ωB97M-V/SMD//B3LYP-D4 predicts that neutral Si–N hydrolysis of SiF3-N(SiH3)2 (Si3N4 cluster model) in water (associative pathway in pure water, 2 extra explicit H2O) (remark: this method missed its lab check) has a Gibbs free energy of the reactant complex relative to the separated reactants at 25 °C of 26.6 kJ mol⁻¹, a Gibbs free energy of the first transition state (Si-O bond formation) relative to the separated reactants at 25 °C of 29.2 kJ mol⁻¹, a ΔG of the first intermediate (adduct) vs. separated reactants at 25 °C of 7.4 kJ mol⁻¹, a free energy of the second transition state (formation of the Si–O bond) relative to the isolated reactants at 25 °C of 39.8 kJ mol⁻¹, a ΔG(IM2) relative to isolated reactants (adduct, T = 25 °C) of 26.5 kJ mol⁻¹ and a ΔG‡ for Si-O cleavage with H transfer via TS3 measured from the separated reactants at 25 °C of 40.9 kJ mol⁻¹.
PBE0-D3(BJ)/SMD//B3LYP-D4 predicts that the aqueous cleavage of the Zr-O bond of Zr(OH)3-OZr(OH)3 (a cluster model of ZrO2) by water (no further explicit waters, etchant at 1 mol/L, hydrolysis) (remark: this method missed its lab check; includes the metal's uptake of water; the metal may hold too few waters; forms with a further bridge, which can be much lower, were left out) has a Gibbs free energy of the reactant complex relative to the separated reactants at 25 °C of -11.6 kJ mol⁻¹, a Gibbs free energy of activation for Zr–O bond cleavage at 25 °C relative to the separated reactants of 41.3 kJ mol⁻¹ and a ΔG of the product complex vs. separated reactants (25 °C) of 28.0 kJ mol⁻¹.
LC-ωPBE-D3(BJ)/SMD//B3LYP-D4 gives Ge–Si scission in SiGe by F⁻(aq) with NH4⁺(aq) (cluster model: Ge(SiH3)2(OH)-SiH3) (direct mechanism with no adduct intermediate, 3 additional explicit waters, preformed etchant complex at 1 mol/L) (remark: this method missed its lab check) a Gibbs free energy of the reactant complex relative to the separated reactants at 25 °C of 24.8 kJ mol⁻¹, a Gibbs free energy change from the separated reactants to the bond-cleaved intermediate bearing a new group on the central atom at 25 °C of 150.6 kJ mol⁻¹, a Gibbs free energy of the second transition state (H transfer) relative to the separated reactants at 25 °C of 150.0 kJ mol⁻¹ and a ΔG of the product complex vs. separated reactants (25 °C) of 34.3 kJ mol⁻¹.
LC-ωPBE-D3(BJ)/SMD//B3LYP-D4 gives the aqueous cleavage of the Si-B bond of SiH2(OH)-BH3⁻ (a cluster model of boron-doped silicon) by OH⁻ with N(CH3)4⁺ (direct mechanism with no adduct intermediate, 3 additional explicit waters, preformed etchant complex at 1 mol/L) (remark: this method missed its lab check) a Gibbs free energy of the reactant complex relative to the separated reactants at 25 °C of 11.3 kJ mol⁻¹, a G(TS1) − G(separated reactants) for H transfer at 25 °C of 140.5 kJ mol⁻¹, a Gibbs free energy of the intermediate (bond intact) relative to the separated reactants at 25 °C of 71.8 kJ mol⁻¹, a Gibbs energy of the second transition state relative to the separated reactants (Si-O forms, Si-B breaks and 2 H transfers, 25 °C) of 118.0 kJ/mol and a ΔG of the product complex vs. separated reactants (25 °C) of -97.7 kJ mol⁻¹.
LC-ωPBE-D3(BJ)/SMD//B3LYP-D4 gives aqueous Si-O bond cleavage of SiF3-OAl(OH)3⁻ (Al silicate cluster model) by HF (explicit solvation by 3 further H2O, 1 mol dm⁻³ etchant, by an associative mechanism) (remark: this method missed its lab check; includes the metal's uptake of water; the metal may hold too few waters; forms with a further bridge, which can be much lower, were left out) a Gibbs free energy of the reactant complex relative to the separated reactants at 25 °C of 1.8 kJ mol⁻¹, a Gibbs free energy of the first transition state (Si-F bond formation) relative to the separated reactants at 25 °C of 23.4 kJ mol⁻¹, a ΔG of the first intermediate (adduct) vs. separated reactants at 25 °C of -8.8 kJ mol⁻¹, a G_rel of the 2nd TS (2 H transfers, T = 25 °C, zero at isolated reactants) of 5.1 kJ mol⁻¹, a ΔG(IM2) relative to isolated reactants (adduct, T = 25 °C) of -0.7 kJ mol⁻¹ and a G_rel of the 3rd TS (Si-O bond-forming step, T = 25 °C, zero at separated reactants) of 12.7 kJ mol⁻¹.
r2SCAN-D4/SMD//B3LYP-D4 gives the aqueous cleavage of the Si-N bond of Si(SiH3)3-NHSiH3 (a cluster model of silicon-rich nitride) by water (associative pathway in pure water, 3 extra explicit H2O) (remark: this method missed its lab check) a Gibbs free energy of the reactant complex relative to the separated reactants at 25 °C of 20.1 kJ mol⁻¹, a Gibbs free energy of the intermediate (adduct) relative to the separated reactants at 25 °C of 90.9 kJ mol⁻¹ and a ΔG of the product complex vs. separated reactants (25 °C) of -8.2 kJ mol⁻¹.
PBE0-D3(BJ)/SMD//B3LYP-D4 predicts that the aqueous cleavage of the Ge-O bond of GeF3-OSi(OH)3 (a cluster model of a silicate of Ge) by HF with H3O⁺ (3 further explicit waters, etchant at 1 mol/L, its parts already together, associative path) (remark: this method missed its lab check) has a Gibbs free energy of the reactant complex relative to the separated reactants at 25 °C of 16.3 kJ mol⁻¹, a ΔG of the first intermediate (adduct) vs. separated reactants at 25 °C of -15.1 kJ mol⁻¹, a free energy of the second transition state (formation of the Ge–O bond) relative to the isolated reactants at 25 °C of 8.4 kJ mol⁻¹, a ΔG(IM2) relative to isolated reactants (adduct, T = 25 °C) of -15.1 kJ mol⁻¹, a Gibbs free energy change at 25 °C from the isolated reactants to the third transition state (transfer of hydrogen) of -11.7 kJ mol⁻¹ and a Gibbs free energy of the third intermediate (adduct) relative to the separated reactants at 25 °C of -16.7 kJ mol⁻¹.
LC-ωPBE-D3(BJ)/SMD//B3LYP-D4 gives Ge–H bond scission by NH2O⁻(aq) in the SiGe model cluster GeH(SiH3)2–H (1 M etchant, +3 explicit H2O, direct reaction, no adduct formed) (remark: this method missed its lab check) a Gibbs free energy of the reactant complex relative to the separated reactants at 25 °C of 27.4 kJ mol⁻¹, a free energy change at 25 °C from the separate reactants to the transition state for Ge-O bond making, Ge-H bond breaking and 2 H transfers of 129.3 kJ mol⁻¹ and a ΔG of the product complex vs. separated reactants (25 °C) of 36.7 kJ mol⁻¹.
ωB97M-V/SMD//B3LYP-D4 gives the aqueous cleavage of the Si-O bond of Si(C(CH3)3)(CH3)2-OSiH3 (a cluster model of a silylated oxide or low-k film) by OH⁻ (3 further explicit waters, etchant at 1 mol/L, associative path) (remark: this method missed its lab check) a Gibbs free energy of the reactant complex relative to the separated reactants at 25 °C of 32.2 kJ mol⁻¹, a Gibbs free energy of the first transition state (Si-O bond formation) relative to the separated reactants at 25 °C of 86.0 kJ mol⁻¹, a Gibbs free energy of the intermediate (adduct) relative to the separated reactants at 25 °C of 78.2 kJ mol⁻¹, a G(TS2) − G(separated reactants) for the Si–O bond-breaking step at 25 °C of 86.5 kJ mol⁻¹ and a ΔG of the product complex vs. separated reactants (25 °C) of 4.6 kJ mol⁻¹.
PBE0-D3(BJ)/SMD//B3LYP-D4 gives the cluster-model (Si10, H-capped, (100)-like) edge Si(OH)F-Si bond under oxidation by H2O2 with F⁻ in aqueous solution (+3 explicit H2O, [preassociated etchant] = 1 M, stepwise oxidation) (remark: this method missed its lab check) a Gibbs free energy of the reactant complex relative to the separated reactants at 25 °C of 1.6 kJ mol⁻¹, a relative Gibbs free energy of TS1 (Si-O bond forming and 2 H transfers, 25 °C, separated reactants set to zero) of 37.1 kJ mol⁻¹, a Gibbs free energy of the intermediate (adduct) relative to the separated reactants at 25 °C of 21.8 kJ mol⁻¹, a TS2 free energy at 25 °C referenced to infinitely separated reactants (Si-O bond making, Si-Si and O-O bond breaking, 3 H transfers) of 32.3 kJ mol⁻¹ and a ΔG of the product complex vs. separated reactants (25 °C) of -488.6 kJ mol⁻¹.
ωB97M-V/C-PCM//B3LYP-D4 gives solution-phase oxidation of the Ge-Ge linkage of Ge(GeH3)3-GeH3 (a molecular cluster representing germanium) by H2O2 together with F⁻ in water (concerted oxidation pathway, 3 extra explicit waters, 1 mol L⁻¹ pre-associated etchant) (remark: this method missed its lab check) a Gibbs free energy of the reactant complex relative to the separated reactants at 25 °C of 41.9 kJ mol⁻¹, a ΔG‡ relative to separated reactants for 2 Ge-O bonds forming, Ge-Ge bond breaking, O-O bond breaking and H transfer, 25 °C of 155.7 kJ mol⁻¹ and a ΔG of the product complex vs. separated reactants (25 °C) of -287.6 kJ mol⁻¹.
ωB97M-V/C-PCM//B3LYP-D4 gives Sc-N bond breaking by HF(aq) in ScN modeled as a ScCl2(H2O)-NHSc(OH)2(H2O) cluster (microsolvated by 3 extra waters, 1 mol/L etchant, metal binds the entering ligand first) (remark: this method missed its lab check; includes the metal's uptake of water; the metal may hold too few waters; forms with a further bridge, which can be much lower, were left out) a Gibbs free energy of the reactant complex relative to the separated reactants at 25 °C of -123.4 kJ mol⁻¹, a Gibbs free energy of the first transition state (Sc-F bond formation) relative to the separated reactants at 25 °C of -104.8 kJ mol⁻¹, a relative Gibbs energy ΔG of the intermediate (bond uncleaved, incoming non-water group bound to the metal, 25 °C, separated reactants as zero) of -180.5 kJ mol⁻¹, a G(TS2) − ΣG(isolated reactants) for Sc–N bond breaking with 2 H transfers at 25 °C of -103.8 kJ mol⁻¹ and a ΔG of the product complex vs. separated reactants (25 °C) of -230.0 kJ mol⁻¹.
DLPNO-CCSD(T)/CBS//B3LYP-D4 plus ωB97M-V/SMD solvation gives the aqueous cleavage of the Si-H bond of SiH(GeH3)(OH)-H (a cluster model of SiGe) by water (3 further explicit waters, in pure water, associative path) (remark: this method missed its lab check) a Gibbs free energy of the reactant complex relative to the separated reactants at 25 °C of 18.1 kJ mol⁻¹, a relative Gibbs free energy of TS1 (Si-O bond forming and 2 H transfers, 25 °C, separated reactants set to zero) of 97.7 kJ mol⁻¹, a Gibbs free energy of the intermediate (adduct) relative to the separated reactants at 25 °C of 91.8 kJ mol⁻¹, a G_rel of the second TS (Si–H bond rupture with H transfer, 25 °C, zero at the isolated reactants) of 116.6 kJ mol⁻¹ and a ΔG of the product complex vs. separated reactants (25 °C) of -68.5 kJ mol⁻¹.
PBE0-D3(BJ)/SMD//B3LYP-D4 gives the aqueous cleavage of the Ge-O bond of Ge(GeH3)2(OH)-OGeH3 (a cluster model of germanium's native oxide) by H3PO4 (3 further explicit waters, etchant at 1 mol/L, associative path) (remark: this method missed its lab check) a Gibbs free energy of the reactant complex relative to the separated reactants at 25 °C of -3.2 kJ mol⁻¹, a G(TS1) − G(separated reactants) for Ge–O bond formation with H transfer at 25 °C of 36.5 kJ mol⁻¹, a ΔG of the first intermediate (adduct) vs. separated reactants at 25 °C of 19.0 kJ mol⁻¹, a Gibbs free energy of the second transition state (H transfer) relative to the separated reactants at 25 °C of 33.7 kJ mol⁻¹, a ΔG(IM2) relative to isolated reactants (adduct, T = 25 °C) of 33.3 kJ mol⁻¹ and a G_rel of TS3 (breaking Ge···O bond, 2 H transfers, zero at separated reactants, 25 °C) of 24.3 kJ mol⁻¹.
ωB97M-V/SMD//B3LYP-D4 gives Si-H scission in the SiGe cluster model SiH(GeH3)2-H by H2O, assisted by H3PO4, in water (1 M etchant, +3 explicit H2O, direct reaction, no adduct formed) (remark: this method missed its lab check) a Gibbs free energy of the reactant complex relative to the separated reactants at 25 °C of 25.6 kJ mol⁻¹, a free energy change at 25 °C from the separate reactants to the transition state for Si-O bond making, Si-H bond breaking and 4 H transfers of 139.3 kJ mol⁻¹ and a ΔG of the product complex vs. separated reactants (25 °C) of -24.5 kJ mol⁻¹.
r2SCAN-D4/SMD//B3LYP-D4 gives the Si(OH)3-CF3 cluster (modelling a low-k film, as deposited or after a plasma) undergoing H3O⁺-assisted hydrolysis of its Si-C bond in water (explicit solvation by 3 further H2O, 1 mol dm⁻³ etchant, by an associative mechanism) (remark: this method missed its lab check; probably too high, as the hydronium must stay beside the bond) a Gibbs free energy of the reactant complex relative to the separated reactants at 25 °C of 25.6 kJ mol⁻¹, a G(TS1) − G(separated reactants) for Si–O bond formation with H transfer at 25 °C of 97.6 kJ mol⁻¹, a Gibbs free energy of the intermediate (adduct) relative to the separated reactants at 25 °C of 78.2 kJ mol⁻¹, a Gibbs free energy change from the separate reactants to transition state 2 (Si–C bond rupture with 2 H transfers) at 25 °C of 144.6 kJ mol⁻¹ and a ΔG of the product complex vs. separated reactants (25 °C) of -75.3 kJ mol⁻¹.